DFT results

BaCa₃Te₄ (Cmmm, no. 65) by PBEsol => reciprocal of the direction-averaged inverse hole effective mass 0.324 mₑ, Hill-averaged shear modulus G_H 22.38 GPa, Young's modulus E in the Hill approximation 56.14 GPa, VRH Poisson's ratio 0.254, longitudinal sound speed in the polycrystalline material 3.800 km/s
RbCl₂ (I4/mmm, no. 139), +1.5% biaxial strain in the (110) plane by BEEF-vdW => reciprocal of the direction-averaged inverse hole effective mass 2.308 mₑ
Pb₂LaNbO₆ (C2/m, no. 12) by r2SCAN => reciprocal of the direction-averaged inverse hole effective mass 0.879 mₑ, Hill-averaged shear modulus G_H 39.65 GPa, Young's modulus E in the Hill approximation 104.7 GPa, VRH Poisson's ratio 0.320, longitudinal sound speed in the polycrystalline material 4.349 km/s
AuCl₃ (P2₁/c, no. 14) by r²SCAN+D3(BJ) (remark: doubtful) => reciprocal of the direction-averaged inverse hole effective mass 2.162 mₑ
Xe (P6₃/mmc, no. 194), at 4 GPa by r²SCAN+D3(BJ) => reciprocal of the direction-averaged inverse hole effective mass 0.920 mₑ
TiO₂ (P6₃/mmc, no. 194) by TASK (remark: doubtful) => reciprocal of the direction-averaged inverse hole effective mass 1.564 mₑ; vs experiment: TiO2 (anatase, I41/amd): hole mass = 0.8 m_e (298 K)
Cu₂CdSnSeS₃ (P1, no. 1) by HLE16 => reciprocal of the direction-averaged inverse hole effective mass 0.526 mₑ
In₆WO₁₂ (R-3, no. 148), on the lattice of Tl6WO12 by r2SCAN => reciprocal of the direction-averaged inverse hole effective mass 4.409 mₑ
SbInO3 (Pnma) by r2SCAN => reciprocal of the direction-averaged inverse hole effective mass 1.978 mₑ, Hill-averaged shear modulus G_H 58.61 GPa, Young's modulus E in the Hill approximation 151.8 GPa, VRH Poisson's ratio 0.295, longitudinal sound speed in the polycrystalline material 5.363 km/s
β-TeO₂ (Pbca, no. 61), -0.8% uniaxial strain along [001] by r²SCAN+D3(BJ) => reciprocal of the direction-averaged inverse hole effective mass 0.926 mₑ
TiSHBr (R3m), on the lattice of TiSHCl by r²SCAN+D3(BJ) => reciprocal of the direction-averaged inverse hole effective mass 1.540 mₑ, median of the optical transition energies 4.351 eV
Cd₄Sn₃S₂Te₅ (Cm, no. 8) by PBEsol (remark: doubtful: the gap is so narrow that the bands may be inverted) => reciprocal of the direction-averaged inverse hole effective mass 0.382 mₑ
Mg₄ZnSeTe₄ (Cm, no. 8), +1.5% biaxial strain in the (001) plane by PBEsol (remark: doubtful) => reciprocal of the direction-averaged inverse hole effective mass 0.378 mₑ
InNbO₄ (P2/c, no. 13), +0.8% uniaxial strain along [100] by r2SCAN => reciprocal of the direction-averaged inverse hole effective mass 1.954 mₑ, E_strained − E_unstrained 0.316 meV atom⁻¹, uniaxial stress (tension positive) 1.187 GPa
Cs₄CdZnGe₂ (C2/m, no. 12) by PBEsol => reciprocal of the direction-averaged inverse hole effective mass 0.424 mₑ
Ge₂ZrF₈ (C2/m, no. 12), +1% uniaxial strain along [010], other dimensions held by r²SCAN+rVV10 (remark: doubtful) => reciprocal of the direction-averaged inverse hole effective mass 1.575 mₑ
Mg3HgSe2Te2 (Amm2) by PBEsol => reciprocal of the direction-averaged inverse hole effective mass 0.258 mₑ, median of the optical transition energies 4.620 eV
Mg₆TeSe₅ (C2/m, no. 12) by r2SCAN => reciprocal of the direction-averaged inverse hole effective mass 0.406 mₑ, Hill-averaged shear modulus G_H 43.08 GPa, Young's modulus E in the Hill approximation 105.1 GPa, VRH Poisson's ratio 0.220, longitudinal sound speed in the polycrystalline material 5.273 km/s
cadmium dolomite (CdMgC₂O₆) by HSE06 (remark: doubtful) => reciprocal of the direction-averaged inverse hole effective mass 2.669 mₑ
Cs₃NaSe₄ (Immm, no. 71) by AM05 => reciprocal of the direction-averaged inverse hole effective mass 1.138 mₑ
M'-type YTaO₄, +3.6% shear strain between [010] and [001] by optB88-vdW => reciprocal of the direction-averaged inverse hole effective mass 2.011 mₑ
C₂As₂F₁₂N₂Te₄ (P2₁/c, no. 14) by HSE06+D3(BJ) (remark: doubtful) => reciprocal of the direction-averaged inverse hole effective mass 4.624 mₑ
BaMgF₄ (Cmcm, no. 63) by LDA (remark: doubtful) => reciprocal of the direction-averaged inverse hole effective mass 7.321 mₑ
BaCuPS4 (I-4) by TASK (remark: doubtful) => reciprocal of the direction-averaged inverse hole effective mass 4.699 mₑ